Simulation summary

crystal	symmetry	system	theory	remark	¹⁸¹Ta isotropic hyperfine constant a [MHz]
rutile TiO2	P42/mnm	Ta on Ti's site, charge 0, spin 1/2, about C2v symmetry, nucleus: Ta with 6 O at 1.96 to 1.99 Å, part of the defect, 8.86 Å from the atom with the most spin	PBEsol on HSE06 geometries	transition-metal guests' couplings missed their lab check; the defect's images may have set the spin's place; the PAW potential made test molecules' isotropic parts too large; the isotropic part lacks core polarization	-0.23
monoclinic ZrO2	P21/c	Sr on Zr's site next to Ta on Zr's site, charge -2, spin 1/2, about C1 symmetry, nucleus: Ta with 7 O at 1.95 to 2.27 Å, part of the defect and with the most spin	HSE06 hybrid DFT	transition-metal guests' couplings missed their lab check; much of the isotropic part may be the PAW potential's error; the PAW potential made test molecules' isotropic parts too large; the orbital term is left out, and may be large; the isotropic part lacks core polarization; in a test radical the isotropic part was over 25% off the all-electron value	-433